DFT results

ordered MoS1.75Se0.25 (P3m1), -1% (0001) biaxial strain | GFN1-xTB (tight binding) (remark: doubtful: it relaxed to a cell whose proportions differ from the given one's by over 8%) | mh* (harmonic average over directions) 1.103 m_0 | strain energy 2.062 meV/atom | average of the two in-plane principal stresses (tension taken as positive) -1.873 GPa
ordered GaSe0.75S0.25, isolated sheet, -0.5% equibiaxial in-plane strain | SCAN (remark: doubtful) | mh* (harmonic average over directions) 2.656 m_0
In3GaSe2S2 (P3m1) | PBE+D3(BJ) | mh* (harmonic average over directions) 0.209 m_0 | VRH shear modulus G 16.51 GPa | E_Hill 41.61 GPa | elastic stiffness c11 74.38 GPa | elastic stiffness c12 23.99 GPa
AlSiGeTaO8 (I-4m2), +0.5% (001) biaxial strain | r2SCAN meta-GGA (remark: doubtful) | mh* (harmonic average over directions) 1.441 m_0
24R-silicon carbide, under 4 GPa | GFN1-xTB (tight binding) | mh* (harmonic average over directions) 0.890 m_0; vs lab value: SiC (4H, P63mc) at ambient pressure: hole mass 1 m_e (density-of-states)
Cd4Mg3ZnTe8 (I-4m2), at 1.5 GPa | DFT (PBEsol) | mh* (harmonic average over directions) 0.244 m_0
GeSiN2O (Cm), -3% axial strain in the [100] direction | PBE+D3 (remark: doubtful) | mh* (harmonic average over directions) 3.439 m_0
ordered MgS0.625Se0.375 (P3m1) | DFT (PBEsol) | mh* (harmonic average over directions) 0.735 m_0
Pb2SnTiO6 (Pmm2) | DFT (PBEsol) (remark: doubtful) | mh* (harmonic average over directions) 0.576 m_0
Sc2Ge2Se5 (P-3m1) | DFT-LDA | mh* (harmonic average over directions) 0.663 m_0
Pb3HfTi2O9 (Cmmm) | DFT (PBE) (remark: doubtful) | mh* (harmonic average over directions) 0.475 m_0
ordered Sc0.5In0.5N (P4/mmm), +0.5% axial strain in the [110] direction | DFT (PBEsol) (remark: doubtful) | mh* (harmonic average over directions) 0.516 m_0
SnGeSi2O8 (Cmm2) | rSCAN | mh* (harmonic average over directions) 1.415 m_0
rorisite (CaFCl) (P4/nmm) | DFT (PBE) (remark: doubtful) | mh* (harmonic average over directions) 5.711 m_0
AlScO3 (C2/m) | DFT (PBEsol) (remark: doubtful) | mh* (harmonic average over directions) 2.181 m_0
GeSi6 (R3m), +1% (0001) biaxial strain | DFT (PBEsol) | mh* (harmonic average over directions) 0.211 m_0 | strain energy 2.791 meV/atom | average of the two in-plane principal stresses (tension taken as positive) 2.116 GPa
Sc2O3 (R-3c) | DFT (PBEsol) (remark: doubtful) | mh* (harmonic average over directions) 1.504 m_0
ordered Ga0.5Al0.5P (Cm), in the unit cell of InAlP2 | DFT (PBEsol) | mh* (harmonic average over directions) 0.226 m_0
Cu2Al2SSe3 (C2) | DFT-LDA | mh* (harmonic average over directions) 0.377 m_0
Bi2Sb2Se3Te3 (R3m), +1% axial strain in the [1-100] direction | PBE+D3 (remark: doubtful: the gap is so narrow that the bands may be inverted) | mh* (harmonic average over directions) 0.138 m_0
CaZnSeTe (P3m1) | DFT (PBEsol) (remark: doubtful) | mh* (harmonic average over directions) 0.265 m_0
pyrite-type HAlO2, +0.8% axial strain in the [001] direction | r2SCAN meta-GGA | mh* (harmonic average over directions) 1.133 m_0 | strain energy 0.559 meV/atom | uniaxial normal stress (compression negative) 3.322 GPa
WO3 (Pm-3m), -4.5% uniaxial strain along [001] | r2SCAN meta-GGA (remark: doubtful) | mh* (harmonic average over directions) 1.675 m_0
tantalum pentoxide (C2/m) | DFT (PBE) (remark: doubtful) | mh* (harmonic average over directions) 1.298 m_0